HfCu3(10-10) slab (space group P63/mmc); r²SCAN; work function 4.35 eV
Gd2O3 (space group Ia-3); HSE06; calculated band gap 5.15 eV; vs experiment: band gap 5.4 eV (cubic)
Ag2SiSe3 (space group Cmc21), hydrogen at an interstitial site; the study of a defect (r²SCAN+rVV10, against HSE06's band edges); defect's formation energy in mid-gap, under the growth that favours it 1.24 eV
NdNiAl (space group Pnma); r²SCAN (remark: 4f moments left out); magnetic moment 0.00 μB per atom; vs experiment: NdNiAl (Fe2P type, P-62m): saturation moment per atom 0.533 μB (printed per rare-earth atom)